Calculated properties

crystal; space group; system; theory; remark; result; expt.
rutile SnO2; P42/mnm; (100) surface, 7.2 Å film; HSE06; -; ionization potential (IP) 9.05 eV; SnO2 (P42/mnm): ionisation energy 8.6 eV
TaNb5As6; P-6m2, No. 187; neutral V_{As} center (site 3 of 3), 36-atom cell, from the pure elements; r2SCAN; -; defect formation enthalpy ΔHf 4.22 eV; -
TaSnSe4; P2/m, No. 10; ultrathin sheet, 1 layer; LDA; -; WF 5.45 eV; -
InAlPAs; Pmm2, No. 25; neutral Al_{i} center, 32-atom cell, from the pure elements; WC; doubtful: it includes the strain energy of another functional's geometry; defect formation enthalpy ΔHf 3.61 eV; -
GaAl5PSb3As2; Pm, No. 6; -; vdW-DF-C09; doubtful: it includes the strain energy of another functional's geometry; ΔHf -0.26 eV per atom; -
ordered GaSe0.75S0.25; Cm, No. 8; -; r²SCAN+D3(BJ); -; ΔHf -0.72 eV per atom; -
calcium fluoride hydride (CaHF); F-43m, No. 216; (110) surface plane, 9.7 Å film; PBE; -; electron affinity χ 1.02 eV; -
YSc2Al2N5; C2/m, No. 12; -; PET-OMAD-S (machine-learned potential); -; average volume per atom 10.7 Å^3/atom; -